DFT results

Task: estimate the r2SCAN+rVV10 result for a free-standing (101) slab of polar orthorhombic (Pca21) ZrO2 with 8 cation layers (polar axis: c, adsorbed HF: 3 per face, cell area: 37 Å²) (remark: not checked against measurements; it may have no barrier to the lower form; only metastable).
Answer: change from the bulk in the spacing between cation layers 7 and 8 (counted from the polarization's positive face) -0.9 %

Q: What does r2SCAN+rVV10 give for a free-standing (011) slab of polar orthorhombic (Pca21) Hf0.5Zr0.5O2 with 8 cation layers (polar c axis, alternating Hf and Zr planes, 1×2 supercell, 3 F⁻ adsorbed on the positive surface and 3 O replaced by F on the negative surface per 75 Å² cell) (remark: not checked against measurements)?
A: The change from the bulk in the spacing between cation layers 7 and 8 (counted from the polarization's positive face) is -5.9 %.

Task: estimate the r2SCAN+rVV10 result for a free-standing (101) slab of polar orthorhombic (Pca21) HfO2 with 8 cation layers (polar axis: c, adsorbed NH3: 1 per face, cell area: 36 Å²) (remark: not checked against measurements; it may have no barrier to the lower form; only metastable).
Answer: change from the bulk in the spacing between cation layers 7 and 8 (counted from the polarization's positive face) -7.4 %